Simulation summary

| formula | system | functional | remark | result |
|---|---|---|---|---|
| Ti-site Ir in amorphous TiB<sub>2</sub> | mean over sites | DFT-r2SCAN | not checked against measurements; a learned potential made the glass; sites were chosen for an easy hop of the host's atom | barrier to hop into a neighbouring Ti vacancy 1.36 eV |
| Ti-site Cu in amorphous TiN | mean over sites | DFT-r2SCAN | not checked against measurements; a learned potential made the glass; only 2 sites gave a value; sites were chosen for an easy hop of the host's atom | barrier to hop into a neighbouring Ti vacancy 0.21 eV; activation energy of the vacancy hop relative to Ti's own (barrier difference less binding) -0.88 eV |
| Ti-site Rh in amorphous TiB<sub>2</sub> | mean over sites | RPBE on r²SCAN geometries | not checked against measurements; a learned potential made the glass; sites were chosen for an easy hop of the host's atom | barrier to hop into a neighbouring Ti vacancy 1.25 eV |
| Si on Ti's site in amorphous TiSi | mean over sites | RPBE on r²SCAN geometries | not checked against measurements; a learned potential made the glass; sites were chosen for an easy hop of the host's atom | barrier to hop into a neighbouring Ti vacancy 0.42 eV |
| Sb on Ti's site in amorphous Ti42C17N41 | mean over sites | PBEsol on r²SCAN geometries | not checked against measurements; a learned potential made the glass; other atoms move most in some hops; sites were chosen for an easy hop of the host's atom | barrier to hop into a neighbouring Ti vacancy 0.86 eV |
| Ti-site Mo in amorphous Ti<sub>35</sub>Al<sub>15</sub>N<sub>50</sub> | mean over sites | PBEsol on r²SCAN geometries | not checked against measurements; a learned potential made the glass; the electronic state varies in some hops; sites were chosen for an easy hop of the host's atom | barrier to hop into a neighbouring Ti vacancy 0.87 eV |
| Ti-site Au in amorphous TiSi | mean over sites | RPBE on r²SCAN geometries | not checked against measurements; a learned potential made the glass; only 1 site gave a value; sites were chosen for an easy hop of the host's atom | barrier to hop into a neighbouring Ti vacancy 0.29 eV |